First-principles data

Calculations on Ca2Zn3S4Te (space group R3m) with DFT (PBEsol) yield a calculated min. direct gap of 0.282 eV.

Calculations on ScGa2AlN4 (space group Pmm2) (uniaxial strain ∥ [100]: +3%) with hybrid DFT (HSE06) yield a calculated min. direct gap of 3.985 eV.

Calculations on NaBa2AgBr6 (space group R3) (at a pressure of 2 GPa) with MN15-L yield a calculated min. direct gap of 3.634 eV.

With hybrid DFT (HSE06), we obtain for TlLaSTe (space group R3m) (on the lattice of KLaSTe) a calculated min. direct gap of 2.821 eV.